DFT results

When gaseous Rh(chd)⁻ (triplet, anion of: (1,3-cyclohexadiene)rhodium) is calculated with PBE0-D3(BJ)//ωB97X-D3(BJ) (remark: the singlet is spin-contaminated, so the true gap is probably about twice this), the singlet–triplet electronic energy gap (ES − ET) is 0.19 eV.
We ran r²SCAN+rVV10 on GaN:B (2.08 cat%), layered hexagonal structure with the layers fixed flat (fully relaxed Ga₄₇BN₄₈ supercell, one special quasi-random structure) (remark: not checked against measurements) and found that its energy referenced to the wurtzite polymorph is 481.3 meV per formula unit.
We ran optB88-vdW//rev-vdW-DF2 on H₂O₂(ads) → 2 OH(ads) on Rh(111) (remark: the same calculation in rev-vdW-DF2 missed its lab check; the saddle is mainly another motion than the bond's breaking) and found that its Ea from the adsorbed reactant is 0.03 eV and its TS energy vs. gas-phase reactant is -0.62 eV.
When a 3-atom Sn cluster on bare TiN(100) (lowest form found, unreacted with the surface) is calculated with r²SCAN+rVV10 (remark: this method missed its lab check), the binding energy per atom relative to isolated adatoms (positive = bound) is 0.19 eV, the E_detach (one atom to an isolated adatom) is 0.18 eV and the energy released per atom on forming the adsorbed cluster from free gas-phase atoms (positive if exothermic) is 3.20 eV.
When a 6-atom Mo cluster on bare θ-TaN(0001), ending in Ta (lowest form found, unreacted with the surface) is calculated with PBEsol (remark: the same calculation in r2SCAN+rVV10 missed its lab check; a larger cell may hold a lower, longer shape), the binding energy per atom relative to isolated adatoms (positive = bound) is 0.56 eV, the E_detach (one atom to an isolated adatom) is 0.67 eV, the formation energy per atom relative to the bulk metal is 0.66 eV, the energy released per atom on forming the adsorbed cluster from free gas-phase atoms (positive if exothermic) is 6.46 eV, the energy to split into supported clusters of 4 and 2 atoms is 0.21 eV and the energy to split into supported clusters of 3 and 3 atoms is 0.78 eV.
We ran HSE06 on r²SCAN geometries on an O atom (bonded to 2 Ga and 1 Zn; 3.07 Å from the defect) (the higher in coupling of 2 such) at an O vacancy holding one H (charge +1; as H on metal; the missing O was bonded to 1 In and 2 Ga; nearest metals Ga at 1.8 Å, In at 2.2 Å, Ga at 2.9 Å, Ga at 3.4 Å and Ga at 3.6 Å) in amorphous oxide with a metal composition of In:Ga:Zn = 2:3:1 (remark: such values missed their lab check; a learned potential made the glass; includes a lasting rearrangement of the glass) and found that its NQCC C_Q for ¹⁷O is 5.95 MHz.
When polar orthorhombic Hf₀.₅Zr₀.₅O₂ (space group 29) with cation-site Al at 6.25% and compensating O vacancies on 1.56% of the O sublattice (ε_biax = +1%, (111) film, one Hf₁₅Zr₁₅Al₂O₆₃ SQS, monodomain, axes: 1 long, 3 along P (P = 0 in fluorite)) is calculated with r²SCAN+rVV10, the clamped-ion piezoelectric constant e33 is 0.54 C/m², the ion-relaxation contribution to e33 is -1.79 C/m² and the frozen-ion elastic constant C33 is 438 GPa.
We ran HSE06 ΔSCF on r²SCAN+rVV10 geometries on a Cl atom (bonded to Al; accepting an H bond from O; one of 2 alike) of intact adsorbed AlMeCl2 on amorphous Al2O3 with 7.2 OH per nm² (coverage 0.90 per nm²) (remark: its lab check passed, but had no case like this; one small patch, and a learned potential made the glass; the surface is metastable, as it has a lower form) and found that its Cl 2p3/2 core ionization energy (relative to the vacuum level of the surface with no adsorbate, calibrated using one experimental peak) is 204.34 eV.
When F on O's site in α-quartz SiO2 (space group P3221) (net spin 0 μB at charge +1 and 1 μB at charge 0) is calculated with r2SCAN (remark: one charge is never the lowest (negative U); one vibration describes it poorly; from an extrapolated curve; such barriers missed their lab check, and real ones can be far lower), the classical thermal barrier for electron capture from the 1D configuration-coordinate model, starting charge state +1 is 0.50 eV, the Marcus-theory energy barrier to electron capture, initial charge +1 is 0.15 eV and the Marcus-theory energy barrier to hole capture, initial charge 0 is 0.07 eV.
When gas-phase bond cleavage in SnH₂Br⁻ yielding SnH₂ + Br⁻ is calculated with ωB97M-V//ωB97X-D3(BJ) (remark: not checked against measurements), the dissociation energy (T = 0 K) is 1.62 eV.
We ran HSE06 on H interstitial inside the layer of free-standing monolayer 2H-MoSe₂ and found that its lowest-energy charge state for a mid-gap Fermi level is 1 e, its highest thermodynamically stable charge state is 1 e and its minimum stable defect charge q_min is 0.00 e.
We ran HSE06-D3(BJ)//r²SCAN+rVV10 on the reaction O-H* + O-GaMe2* → (O)2GaMe* + CH4 (later ligand exchange; following O-H* + GaMe3 → O-GaMe2* + CH4; the grafted Ga is bonded to one O and one OH of the surface) on wurtzite-phase ZnO(0001) ALD starting surface with 5.6 bridging hydroxyls (OH) per nm² (lateral cell area of 1.08 nm²) (remark: r2SCAN+rVV10 missed its lab check on barriers; may be largely strain; the polar slab has an unscreened field) and found that its forward barrier from an intermediate state is 1.18 eV and its reverse barrier relative to an intermediate state is 0.92 eV.
We ran r²SCAN ΔSCF on a Zn atom (neighbours O at 1.95, 1.96 and 2.00 Å; H at 1.58 Å; nearest metal Zn at 2.81 Å; 1.58 Å from the defect) at an O vacancy holding one H (charge -1; as H on metal; the missing O was bonded to 4 Zn; nearest metals Zn at 1.5 Å, Zn at 1.7 Å, In at 2.1 Å, Zn at 2.7 Å and Zn at 3.3 Å) in amorphous oxide with a metal composition of In:Ga:Zn = 1:1:4 (remark: not checked against measurements; a learned potential made the glass; it may ionize in a larger cell; metals trap two of the electrons, and in HSE06 such forms are almost never as stable as charge +1; without the cell's charged background, about 0.2 eV higher per unit of positive charge) and found that its Zn 2p core-level binding energy shift relative to the Zn average in the defect-free film is -0.12 eV.
We ran r²SCAN+rVV10 on the band of the Si-H stretch of SiH bonded to three Si (one mode per cell) at the reacting site before the step Si-H* + AlMe3 → Si-AlMe2* + CH4 on Si(100)-(2×1)-H phase with all dimers doubly occupied as H–Si–Si–H (A_cell = 1.2 nm²) and found that its ω_harm is 2156 cm^-1, its anharmonic frequency (Morse estimate) is 2075 cm^-1 and its harmonic frequency with H replaced by D is 1551 cm^-1.
When the reaction Se-Se + HF → Se-F + H-Se of one molecule with one Se-Se bond in amorphous GeSe2 (at one 2.36 Å bond picked as typical, with the attacked Se bonded to 1 Se and 1 Ge, and the leaving Se to 1 Ge and 1 Se at an angle of 98° to the bond) is calculated with PBE0-D3(BJ) on r²SCAN+rVV10 geometries (remark: not checked against measurements; a learned potential made the glass), the insertion energy of the intact molecule from the gas phase to a site beside the bond in the empty glass is -0.30 eV.
When the aqueous conversion of [Cu(C2HO4)(H2O)5]⁺ (octahedral, doublet, ligand bound by 1 carboxyl O, protonated at carboxyl O) to [Cu(C2HO4)(H2O)3]⁺ (square pyramidal, doublet, ligand bound by 2 carboxyl O, protonated at carboxyl O) (balanced by liquid water; ligand, in any protonation state: oxalate) is calculated with PBE0-D3(BJ)/SMD//B3LYP-D4 with no outer waters (remark: not checked against measurements), the standard ΔG at 25 °C is -2.0 kJ/mol.
We ran RPBE//rev-vdW-DF2 on the bond scission of adsorbed SiCl(CH₃)₃ that gives Si(CH₃)₃* and Cl* on tungsten (110) (remark: not checked against measurements) and found that its energy of reaction with all species adsorbed separately is -0.94 eV.
When one Mn atom on free-standing monolayer 1H-WS2 with O in place of one S of the upper face (where it lands from below) is calculated with r²SCAN+rVV10, the Bader charge on the Mn atom is 0.74 e, the Hirshfeld spin moment of Mn is 5.33 μ_B, the total magnetisation is 5 μ_B, the r_min(Mn–S) is 2.52 Å and the r_min(Mn–W) is 3.23 Å.
When wurtzite Al₀.₆₇Sc₀.₃₃N doped with 16.7% B on the cation sites ((0001) film, +1% epitaxial strain, one Al₂₄Sc₁₆B₈N₄₈ SQS supercell) is calculated with LDA (remark: not checked against measurements), the static relative permittivity εr normal to c at constant strain is 11.70 and the static dielectric constant parallel to c at constant strain, ε∥^S is 19.05.
When substitutional boron on the carbon site (BC) in 4H-silicon carbide (k configuration on the C sublattice, M(q = +1) = 2 μ_B, M(q = 0) = 1 μ_B) is calculated with HISS + one-dimensional multiphonon theory with HSE06 coupling (remark: the carrier changes its orbital on the way; such values missed their lab check badly, and real capture can be far faster), the hole capture cross-section σp at 300 K via direct multiphonon emission, defect charge q = 0 before capture is 1.2e-14 cm².
We ran optB88-vdW//rev-vdW-DF2 on fluorine transfer to the surface (TiF₄* → TiF₃* + F*) on Si-terminated C54-TiSi₂(111) with an initial Ti adatom density of 17.6 nm⁻² (lateral cell area: 1.36 nm²) (remark: the same calculation in rev-vdW-DF2 missed its lab check on clean surfaces' barriers; the saddle has no imaginary mode on a rigid slab; it binds differently on the clean surface) and found that its ETS(covered) − ETS(clean), both relative to the gas phase is -4.43 eV.
When the gas-phase reaction LiCp + H2O → Li(OH) + CpH is calculated with transition-state theory on ωB97M-V//PBE0-D3(BJ) (remark: not checked against measurements; the saddle lies below the separated products; the barrier from the reactants' complex may be much higher), the log10(k′/s⁻¹), with k′ the pseudo-first-order rate constant at 100 Pa co-reactant and 200 °C is -1.1, the log10(k′/s⁻¹), with k′ the pseudo-first-order rate constant at 100 Pa co-reactant and 300 °C is 0.2 and the log10(k′/s⁻¹), with k′ the pseudo-first-order rate constant at 100 Pa co-reactant and 400 °C is 0.8.
When an intermediate of the gas-phase ligand exchange Ni(CH2CHCH2)Cp + Al(CH3)3 → Ni(CH3)Cp + Al(CH2CHCH2)(CH3)2 (total spin 0, having both the existing and the new bonds) is calculated with ωB97M-V//ωB97X-D3(BJ) (remark: not checked against measurements), the relative enthalpy at 298 K (vs. separated reactants) is -6.0 kJ/mol.
We ran r²SCAN on r²SCAN+rVV10 geometries on the reaction Si-O + HF → Si-F + H-O of one molecule with one Si-O bond in fluorosilicate glass (SiOF) with 7 atomic percent fluorine (model composition Si₃₆F₈O₆₈) (one site chosen for a low-lying TS, d(Si–O) = 1.63 Å, ∠Si–O–Si = 132°, 4 O on the attacked Si, 2 Si on the leaving O) (remark: barely checked against measurements; the glass is a bond-switching model; probably about 0.2 eV too low, to judge by coupled cluster on molecules; the highest of 2 saddles) and found that its barrier height ΔE‡ relative to the infinitely separated molecule and glass is 0.71 eV and its Ea (from the molecule's lowest state next to the bond) is 1.08 eV.